Computed values

formula & space group & case & method & result \\
\hline
Zr5Te6 & P-3m1 & S_Te (site 3 of 3), 1 of 18 replaced & r²SCAN & D(E) averaged from about 0.4 eV below to about 0.4 eV above E_F 0.548 states/eV per atom \\
RbLi2InCl6 & R-3 & (11-20) surface, 6.4 Å film & HSE06 & calculated bandgap energy 4.76 eV \\